DFT results

ωB97M-V/SMD//B3LYP-D4 predicts that F⁻-induced Si–Ge bond scission in the SiGe model cluster SiF3-Ge(GeH3)3 in water (3 additional explicit water molecules, 1 M etchant, associative mechanism) (remark: this method missed its lab check; no saddle was found, so a constrained structure stands in for it) has an electronic energy of the Si–F bond-forming first transition state with respect to the separated reactants of -32.3 kJ/mol.
ωB97M-V/SMD//B3LYP-D4 predicts that the aqueous cleavage of the Si-C bond of SiF3-CH2SiH3 (a cluster model of SiC or SiCO) by OH⁻ with N(CH3)4⁺ (3 extra explicit H2O, [preassociated etchant] = 1 M, associative mechanism) (remark: this method missed its lab check; no saddle was found, so a constrained structure stands in for it) has a ΔE_elec of TS1 (Si–O formation, H transfer) vs. separated reactants of -24.6 kJ/mol.
ωB97M-V/SMD//B3LYP-D4 gives the aqueous oxidation of the Al-P bond of Al(OH)2(H2O)-PH2 (a cluster model of AlP) by Br2 (3 further explicit waters, etchant at 1 mol/L, multistep oxidation) (remark: this method missed its lab check; no saddle was found, so a constrained structure stands in for it; includes the metal's uptake of water; the metal may hold too few waters) an electronic energy of the first transition state relative to the separated reactants (P-Br forms and Br-Br breaks) of -53.9 kJ/mol and an electronic energy of TS2 (Al-P bond cleavage) relative to the separated reactants of -281.9 kJ/mol.
ωB97M-V/SMD//B3LYP-D4 predicts that F⁻-induced Si–N bond scission in the SiBN model cluster SiF3-NHBH2 in water (3 additional explicit water molecules, 1 M etchant, associative mechanism) (remark: this method missed its lab check; no saddle was found, so a constrained structure stands in for it) has an electronic energy of the Si–F bond-forming first transition state with respect to the separated reactants of -32.9 kJ/mol.